First-principles data

La2CeO5 in Imm2, temperature: 300 by Boltzmann equation in PET-OMat, on a structure that the potential relaxed and DFT didn't → relative coherence contribution to the lattice thermal conductivity at 300 K (BTE, machine-learned potential) 10 %, MLIP-BTE ratio of four-phonon to total scattering for heat-conducting modes at T = 300 K 5 %, phonon mean-free-path at a normalised accumulated thermal conductivity of 0.5 at 300 K (Peierls–Boltzmann equation, ML interatomic potential) 19.3 nm
BaPdPtO4 in Pnma, orthorhombic, temperature: 300 by Boltzmann equation in PET-MAD, on a structure that the potential relaxed and DFT didn't → relative coherence contribution to the lattice thermal conductivity at 300 K (BTE, machine-learned potential) 3 %, MLIP-BTE ratio of four-phonon to total scattering for heat-conducting modes at T = 300 K 4 %, phonon mean-free-path at a normalised accumulated thermal conductivity of 0.5 at 300 K (Peierls–Boltzmann equation, ML interatomic potential) 23.5 nm
Na2CoRhO4 in R-3m, rhombohedral, temperature: 300, grain: 20 by Boltzmann equation in PET-MAD, on a structure that the potential relaxed and DFT didn't → relative coherence contribution to the lattice thermal conductivity at 300 K (BTE, machine-learned potential) 1 %, MLIP-BTE ratio of four-phonon to total scattering for heat-conducting modes at T = 300 K 9 %, phonon mean-free-path at a normalised accumulated thermal conductivity of 0.5 at 300 K (Peierls–Boltzmann equation, ML interatomic potential) 48.3 nm, direction-averaged κ_L for 20 nm grains at 300 K from the phonon BTE with an MLIP 10.3 W/m-K
K4ZnBi2 in R-3m, rhombohedral, temperature: 300 by Boltzmann equation in PET-MAD, on a structure that the potential relaxed and DFT didn't → relative coherence contribution to the lattice thermal conductivity at 300 K (BTE, machine-learned potential) 12 %, MLIP-BTE ratio of four-phonon to total scattering for heat-conducting modes at T = 300 K 17 %, phonon mean-free-path at a normalised accumulated thermal conductivity of 0.5 at 300 K (Peierls–Boltzmann equation, ML interatomic potential) 12.6 nm
AgIn2S3Br in Imm2, orthorhombic, temperature: 300 by Boltzmann equation in PET-MAD, on a structure that the potential relaxed and DFT didn't → relative coherence contribution to the lattice thermal conductivity at 300 K (BTE, machine-learned potential) 26 %, MLIP-BTE ratio of four-phonon to total scattering for heat-conducting modes at T = 300 K 14 %, phonon mean-free-path at a normalised accumulated thermal conductivity of 0.5 at 300 K (Peierls–Boltzmann equation, ML interatomic potential) 17.6 nm
CaBrCl in P21/c, temperature: 300 by Boltzmann equation in PET-MAD, on a structure that the potential relaxed and DFT didn't → relative coherence contribution to the lattice thermal conductivity at 300 K (BTE, machine-learned potential) 20 %, MLIP-BTE ratio of four-phonon to total scattering for heat-conducting modes at T = 300 K 7 %, phonon mean-free-path at a normalised accumulated thermal conductivity of 0.5 at 300 K (Peierls–Boltzmann equation, ML interatomic potential) 10.8 nm
SmMgCuAs2 in P63mc, hexagonal, temperature: 300 by Boltzmann equation in PET-OMat, on a structure that the potential relaxed and DFT didn't → relative coherence contribution to the lattice thermal conductivity at 300 K (BTE, machine-learned potential) 1 %, MLIP-BTE ratio of four-phonon to total scattering for heat-conducting modes at T = 300 K 6 %, phonon mean-free-path at a normalised accumulated thermal conductivity of 0.5 at 300 K (Peierls–Boltzmann equation, ML interatomic potential) 51.4 nm
CaBe2As2 in P-3m1, trigonal, temperature: 300, grain: 50 by Boltzmann equation in PET-MAD, on a structure that the potential relaxed and DFT didn't → relative coherence contribution to the lattice thermal conductivity at 300 K (BTE, machine-learned potential) 1 %, MLIP-BTE ratio of four-phonon to total scattering for heat-conducting modes at T = 300 K 15 %, phonon mean-free-path at a normalised accumulated thermal conductivity of 0.5 at 300 K (Peierls–Boltzmann equation, ML interatomic potential) 46.6 nm, direction-averaged κ_L for 50 nm grains at 300 K from the phonon BTE with an MLIP 11.58 W/m-K
zinc sulphide in P42/mnm, tetragonal, temperature: 300 by Boltzmann equation in PET-MAD, on a structure that the potential relaxed and DFT didn't → relative coherence contribution to the lattice thermal conductivity at 300 K (BTE, machine-learned potential) 1 %, MLIP-BTE ratio of four-phonon to total scattering for heat-conducting modes at T = 300 K 14 %, phonon mean-free-path at a normalised accumulated thermal conductivity of 0.5 at 300 K (Peierls–Boltzmann equation, ML interatomic potential) 147.0 nm
RuSbAs in Pmn21, orthorhombic, temperature: 300 by Boltzmann equation in PET-OMAD, on a structure that the potential relaxed and DFT didn't → relative coherence contribution to the lattice thermal conductivity at 300 K (BTE, machine-learned potential) 0.0 %, MLIP-BTE ratio of four-phonon to total scattering for heat-conducting modes at T = 300 K 6 %, phonon mean-free-path at a normalised accumulated thermal conductivity of 0.5 at 300 K (Peierls–Boltzmann equation, ML interatomic potential) 52.5 nm
α-cadmium chromate, temperature: 300 by Boltzmann equation in PET-MAD, on a structure that the potential relaxed and DFT didn't → relative coherence contribution to the lattice thermal conductivity at 300 K (BTE, machine-learned potential) 7 %, MLIP-BTE ratio of four-phonon to total scattering for heat-conducting modes at T = 300 K 17 %, phonon mean-free-path at a normalised accumulated thermal conductivity of 0.5 at 300 K (Peierls–Boltzmann equation, ML interatomic potential) 21.1 nm
K3Ba2Sb3 in I-42m, temperature: 300 by Boltzmann equation in PET-MAD, on a structure that the potential relaxed and DFT didn't → relative coherence contribution to the lattice thermal conductivity at 300 K (BTE, machine-learned potential) 23 %, MLIP-BTE ratio of four-phonon to total scattering for heat-conducting modes at T = 300 K 23 %, phonon mean-free-path at a normalised accumulated thermal conductivity of 0.5 at 300 K (Peierls–Boltzmann equation, ML interatomic potential) 11.0 nm
delafossite CuRhO2, temperature: 300 by Boltzmann equation in PET-MAD, on a structure that the potential relaxed and DFT didn't → relative coherence contribution to the lattice thermal conductivity at 300 K (BTE, machine-learned potential) 0.0 %, MLIP-BTE ratio of four-phonon to total scattering for heat-conducting modes at T = 300 K 25 %, phonon mean-free-path at a normalised accumulated thermal conductivity of 0.5 at 300 K (Peierls–Boltzmann equation, ML interatomic potential) 56.5 nm
RaZnAsF in P4/nmm, tetragonal, temperature: 300 by Boltzmann equation in PET-MAD, on a structure that the potential relaxed and DFT didn't → relative coherence contribution to the lattice thermal conductivity at 300 K (BTE, machine-learned potential) 5 %, MLIP-BTE ratio of four-phonon to total scattering for heat-conducting modes at T = 300 K 14 %, phonon mean-free-path at a normalised accumulated thermal conductivity of 0.5 at 300 K (Peierls–Boltzmann equation, ML interatomic potential) 14.4 nm
PbSc2S4 in Pnma, orthorhombic, temperature: 300 by Boltzmann equation in PET-OMAD, on a structure that the potential relaxed and DFT didn't → relative coherence contribution to the lattice thermal conductivity at 300 K (BTE, machine-learned potential) 33 %, MLIP-BTE ratio of four-phonon to total scattering for heat-conducting modes at T = 300 K 17 %, phonon mean-free-path at a normalised accumulated thermal conductivity of 0.5 at 300 K (Peierls–Boltzmann equation, ML interatomic potential) 2.3 nm
Cu2MgTiS4 in P-42m, tetragonal, temperature: 300 by Boltzmann equation in PET-MAD, on a structure that the potential relaxed and DFT didn't → relative coherence contribution to the lattice thermal conductivity at 300 K (BTE, machine-learned potential) 2 %, MLIP-BTE ratio of four-phonon to total scattering for heat-conducting modes at T = 300 K 10 %, phonon mean-free-path at a normalised accumulated thermal conductivity of 0.5 at 300 K (Peierls–Boltzmann equation, ML interatomic potential) 99.5 nm
Li2Pd2O3 in P42/nmc, tetragonal, temperature: 300 by Boltzmann equation in PET-MAD, on a structure that the potential relaxed and DFT didn't → relative coherence contribution to the lattice thermal conductivity at 300 K (BTE, machine-learned potential) 6 %, MLIP-BTE ratio of four-phonon to total scattering for heat-conducting modes at T = 300 K 10 %, phonon mean-free-path at a normalised accumulated thermal conductivity of 0.5 at 300 K (Peierls–Boltzmann equation, ML interatomic potential) 16.4 nm
SrZr(BO3)2 in R-3, rhombohedral, temperature: 300 by Boltzmann equation in PET-OMat, on a structure that the potential relaxed and DFT didn't → relative coherence contribution to the lattice thermal conductivity at 300 K (BTE, machine-learned potential) 8 %, MLIP-BTE ratio of four-phonon to total scattering for heat-conducting modes at T = 300 K 9 %, phonon mean-free-path at a normalised accumulated thermal conductivity of 0.5 at 300 K (Peierls–Boltzmann equation, ML interatomic potential) 19.4 nm
K2Li2TiSe4 in P42/mcm, tetragonal, temperature: 300 by Boltzmann equation in PET-MAD, on a structure that the potential relaxed and DFT didn't → relative coherence contribution to the lattice thermal conductivity at 300 K (BTE, machine-learned potential) 21 %, MLIP-BTE ratio of four-phonon to total scattering for heat-conducting modes at T = 300 K 18 %, phonon mean-free-path at a normalised accumulated thermal conductivity of 0.5 at 300 K (Peierls–Boltzmann equation, ML interatomic potential) 6.4 nm
ZnAu2O4 in I41/a, temperature: 300 by Boltzmann equation in PET-MAD, on a structure that the potential relaxed and DFT didn't → relative coherence contribution to the lattice thermal conductivity at 300 K (BTE, machine-learned potential) 6 %, MLIP-BTE ratio of four-phonon to total scattering for heat-conducting modes at T = 300 K 11 %, phonon mean-free-path at a normalised accumulated thermal conductivity of 0.5 at 300 K (Peierls–Boltzmann equation, ML interatomic potential) 15.2 nm
lanthanum sesquisulfide in P-3m1, trigonal, temperature: 300 by Boltzmann equation in PET-MAD, on a structure that the potential relaxed and DFT didn't → relative coherence contribution to the lattice thermal conductivity at 300 K (BTE, machine-learned potential) 12 %, MLIP-BTE ratio of four-phonon to total scattering for heat-conducting modes at T = 300 K 13 %, phonon mean-free-path at a normalised accumulated thermal conductivity of 0.5 at 300 K (Peierls–Boltzmann equation, ML interatomic potential) 7.5 nm
Cs3NaGe4 in Cmcm, temperature: 300 by Boltzmann equation in PET-MAD, on a structure that the potential relaxed and DFT didn't → relative coherence contribution to the lattice thermal conductivity at 300 K (BTE, machine-learned potential) 23 %, MLIP-BTE ratio of four-phonon to total scattering for heat-conducting modes at T = 300 K 12 %, phonon mean-free-path at a normalised accumulated thermal conductivity of 0.5 at 300 K (Peierls–Boltzmann equation, ML interatomic potential) 8.9 nm
gallium trifluoride in Fd-3m, cubic, temperature: 300 by Boltzmann equation in PET-MAD, on a structure that the potential relaxed and DFT didn't → relative coherence contribution to the lattice thermal conductivity at 300 K (BTE, machine-learned potential) 9 %, MLIP-BTE ratio of four-phonon to total scattering for heat-conducting modes at T = 300 K 8 %, phonon mean-free-path at a normalised accumulated thermal conductivity of 0.5 at 300 K (Peierls–Boltzmann equation, ML interatomic potential) 30.2 nm
calcium iodide in Pnma, orthorhombic, temperature: 300 by Boltzmann equation in PET-MAD, on a structure that the potential relaxed and DFT didn't → relative coherence contribution to the lattice thermal conductivity at 300 K (BTE, machine-learned potential) 8 %, MLIP-BTE ratio of four-phonon to total scattering for heat-conducting modes at T = 300 K 19 %, phonon mean-free-path at a normalised accumulated thermal conductivity of 0.5 at 300 K (Peierls–Boltzmann equation, ML interatomic potential) 14.4 nm